Calculated properties

M05-2X predicts that C₁₄H₃₀Cl₂N₄O₈ [#1] (at a pressure of 1 GPa) has a theoretical band gap of 8.83 eV.
TPSSh predicts that NaSrSb [#194] (+0.5% uniaxial strain parallel to [1-100]) has a theoretical band gap of 0.33 eV.
PBEsol0 gives ZrSiS₄ [#141] a theoretical band gap of 3.17 eV.
r2SCAN+D3(BJ) predicts that C₇H₇IN₂O [#2] has a theoretical band gap of 2.21 eV.